Computed values

Formula	Space group	System	Theory	Remark	²⁹Si isotropic hf coupling (Axx + Ayy + Azz)/3 [MHz]	²⁹Si anisotropic HFCC A_aniso (A∥ = A_iso + 2A_aniso) [MHz]
zinc-blende silicon carbide	-	gold substituting for silicon (AuSi), 3C polytype, charge -1, spin 1, about C3v symmetry, nucleus: Si with 4 C at 1.83 to 1.89 Å, 3.16 Å from the atom with the most spin, mean of 3 alike	hybrid DFT (HSE06)	the ground state is unsure; the isotropic part lacks core polarization	8.58	0.19
diamond cubic silicon	Fd-3m	tellurium substitutional complexed with the fluorine interstitial (Te_Si–F_i), charge 0, spin 1/2, about C3v symmetry, nucleus: Si with 4 Si at 2.35 to 2.36 Å, 3.68 Å from the atom with the most spin, mean of 6 alike	PBEsol on HSE06 geometries	the cell is far too small for this state; sensitive to the k-mesh; the isotropic part lacks core polarization	-11.0	-0.47